DFT results

PBE run on SrB2O4 [C2/c] finished: ΔE_f = -2.7 eV atom⁻¹
r2SCAN+U run on CsCaCeF₆ [F-43m, #216] finished: cell volume per atom = 21 A^3/atom
r²SCAN run on CsTcO(OH)F₂ [Pbcm, #57] finished: cell volume per atom = 14 A^3/atom
r²SCAN run on LuBiO₃ [R-3, #148] finished: net magnetization = 0.0 μB/atom
r²SCAN run on Sr-122 (SrFe₂As₂) [I4/mmm, #139] finished: density ρ = 5.80 g/cm3, energy relative to the most stable decomposition products = -72 meV per atom, cohesive energy E_c = 4.02 eV atom⁻¹, density of states at the Fermi energy = 0.08 per eV per atom; vs measured: density = 6.098 g/cm³ (ThCr2Si2 type, single crystal, 250 K, single-crystal x-ray diffraction)
PBE run on NiAs-type molybdenum mononitride finished: density ρ = 9.08 g/cm3, cohesive energy E_c = 6.18 eV atom⁻¹, density of states at the Fermi energy = 0.47 per eV per atom; vs measured: MoN (hexagonal): density = 9.18 g/cm³ (theoretical density)
r2SCAN+D4 run on HgPtO₂ [P2₁/c, #14] finished: cell volume per atom = 15 A^3/atom
r²SCAN run on Fe2NiBe4Si2 [Fddd] finished: density ρ = 5.20 g/cm3, energy relative to the most stable decomposition products = 32 meV per atom, cohesive energy E_c = 4.55 eV atom⁻¹
r²SCAN run on WPt₃Zn [Imm2, #44], no spin finished: shear modulus μ = 90 GPa, Young's modulus = 242 GPa
PBE run on HfTa₂Ni₂Si₃ [Cmcm, #63] finished: cell volume per atom = 14 A^3/atom
rev-vdW-DF2 run on Tl₄TaS₄Br [I-4, #82] finished: theoretical minimum vertical gap between the valence and conduction bands = 2.49 eV
PBE run on Fe₂Be [I4/mcm, #140] finished: ΔE_f = -0.1 eV atom⁻¹
r2SCAN+rVV10 run on CsAg2InSb2 [P-3m1] finished: cell volume per atom = 30 A^3/atom
r²SCAN run on Y2Hf2O7 [Amm2] finished: ΔE_f = -3.7 eV atom⁻¹
r2SCAN+rVV10 run on TlSbP2Se6 [P21] finished: cell volume per atom = 27 A^3/atom
r²SCAN run on half-Heusler YPdSb [F-43m] finished: density ρ = 7.41 g/cm3, energy relative to the most stable decomposition products = -141 meV per atom, cohesive energy E_c = 4.83 eV atom⁻¹
r²SCAN run on Ni2GeO4 [Fd-3m] finished: density ρ = 6.07 g/cm3, energy relative to the most stable decomposition products = -47 meV per atom, cohesive energy E_c = 5.01 eV atom⁻¹
DD-r2SCANH with spin-orbit coupling run on LiSnF₃ [P6₃mc, #186] finished: theoretical band-gap energy = 7.2 eV
r²SCAN run on Na2ZrCl6 [P21/c] finished: ΔE_f = -2.1 eV atom⁻¹; vs measured: Na2ZrCl6 (P-3m1): formation enthalpy = -1835 kJ/mol (298 K)
PBE run on AgB₆S₃ [R-3, #148] finished: ΔE_f = -0.2 eV atom⁻¹
r2SCAN+U run on FeSb₂O₆ [P4₂/mnm, #136] finished: density ρ = 6.36 g/cm3, energy relative to the most stable decomposition products = -18 meV per atom, density of states at the Fermi energy = 0.02 per eV per atom
PBEsol+DMFT at 600 K run on Na4NiSbO6 [C2], double counting: following, kelvin: 600 finished: magnetic-ion share of the DOS at whichever edge of that gap has the smaller share = 41 %
r²SCAN run on zinc gallium telluride (ZnGa₂Te₄) [I-42m, #121] finished: ion-clamped dielectric constant (r²SCAN) = 9.31
r²SCAN run on La₁₁Hg₃N₅ [Amm2, #38] finished: net magnetization = 0.0 μB/atom